Formula, System, Functional, Remark, Log10 of the rate constant of the reaction from the adsorbed state in s⁻¹ (250 °C), Log10 of the reverse rate constant in s⁻¹ (250 °C), Log10 of the reaction probability per collision (250 °C)
β-Si3N4(0001) with 6.0 OH and 6.0 NH per nm², "reaction O-H* + Hf(NMe2)4 → O-Hf(NMe2)3* + HNMe2 (Hf(NMe2)4 = tetrakis(dimethylamido)hafnium), 1.50 nm² cell, gas at 10 Pa", transition-state theory on ωB97M-V//r2SCAN+rVV10, r2SCAN+rVV10 missed its lab check on sticking probabilities; a lower path may exist; the slab has a lower form, 12.5, 5.4, 0.0